Calculations on CuSbSn2 (space group R-3m) with DFT-PBEsol yield an energy of formation of 0.1 eV/atom.

With DFT-PBEsol, we obtain for Au2BiIn (space group Pmmn) a bulk modulus of 89 GPa.